Simulation summary

crystal, symmetry, system, theory, total-energy difference E − E(ordered R3̄) [meV atom⁻¹]
CdIn₂SiO₆, R3, ordered R3 structure with 65% unlike-atom pairs, r2SCAN meta-GGA, -22.98